Simulation summary

When Sn4PbTe5 (No. 139) is calculated with GGA-PBEsol, the formation enthalpy is -0.30 eV atom⁻¹.
We ran GGA-PBE on LiAgTaNbO6 (R3) (remark: doubtful: it includes the strain energy of another functional's geometry) and found that its formation enthalpy is -2.29 eV atom⁻¹.
We ran GGA-PBEsol on AlGa2In3Sb6 (No. 8) and found that its formation enthalpy is -0.07 eV atom⁻¹.
When B2 CoFe is calculated with LDA, the formation enthalpy is 0.02 eV atom⁻¹.
We ran GGA-PBE on Co13YSr2B2 (No. 191) and found that its formation enthalpy is -0.02 eV atom⁻¹.
When ordered MoS1.25Se0.75 (No. 156) is calculated with PET-MAD-S 1.6 (machine-learned potential) (remark: doubtful: it includes the strain energy of another functional's geometry), the formation enthalpy is -0.88 eV atom⁻¹.
We ran LDA on CrFePtPd (Pmm2) (remark: doubtful: it includes the strain energy of another functional's geometry) and found that its formation enthalpy is -0.06 eV atom⁻¹.
When ordered Cd0.25Zn0.75Te (No. 115) is calculated with r2SCAN+D3(BJ)-ATM, the formation enthalpy is -0.53 eV atom⁻¹.
When NbZr3N4 (No. 221) is calculated with SevenNet-l3i5 (machine-learned potential), the formation enthalpy is -1.52 eV atom⁻¹.
When Li2SbNbS6 (No. 148) is calculated with GGA-PBEsol, the formation enthalpy is -0.65 eV atom⁻¹.
When GaAlN2 (Ima2) is calculated with r²SCAN (remark: doubtful: it includes the strain energy of another functional's geometry), the formation enthalpy is -1.09 eV atom⁻¹.
We ran SevenNet-0 (machine-learned potential) on Sn6O (P-31c) and found that its formation enthalpy is -0.19 eV atom⁻¹.